First-principles data

compound	space group	method	shortest H-H distance [Å]	shortest H-Ti distance [Å]	shortest Ti-Ti distance [Å]
gamma-TiH	#131	rev-vdW-DF2	2.289	1.861	2.935